Q: What does rev-vdW-DF2//r²SCAN+rVV10 give for H2 adsorbed on a full inhibitor layer of acetic acid (bound by AcOH + OH* → C2H3O2* + H2O; 3.9 per nm²) on amorphous Ta₂O₅ surface with an OH density of 4.7 nm⁻² (1.27 nm² cell) (remark: r2SCAN+rVV10 missed its lab check on layers' densities and losses; one patch of a glass that a learned potential made; the reference surface relaxed to a lower form; the slab has a lower form)?
A: The energy of molecular adsorption, with negative values meaning bound is -0.09 eV.